First-principles data

We ran r2SCAN+rVV10 on HfSnPt2Se8 (P2/m, #10) (-1.5% biaxial strain in the (001) plane) and found that its distance from tin to the furthest atom in its first coordination sphere is 2.682 Å and its out-of-plane strain normal to (001) is 1.730 %.
When Sn3Ge2Si7 (Cm, #8) (+1.2% uniaxial strain along [001]) is calculated with DFT-r2SCAN, the distance from tin to the furthest atom in its first coordination sphere is 2.761 Å and the strain averaged over the two transverse directions is -0.343 %.
When Rh7Sn3 (C2/m, #12) (-3% uniaxial strain along [010]) is calculated with DFT-r2SCAN, the distance from tin to the furthest atom in its first coordination sphere is 3.167 Å and the strain averaged over the two transverse directions is 1.181 %.